DFT results

DFT (r2SCAN) predicts that WNiP (P-62m) has a lattice constant a of 5.790 Å, a lattice constant c of 3.769 Å, a density of 12.45 g/cm³, a mean distance to the nearest neighbour of 2.288 Å and a mean distance from W to its 15 nearest neighbours of 2.761 Å.

DFT (PBEsol) predicts that a neutral tellurium vacancy defect (site 2 of 2) in a sheet of In8Te2Se3S3 (supercell size: 32 atoms) (remark: doubtful) has an ionization potential of 5.47 eV.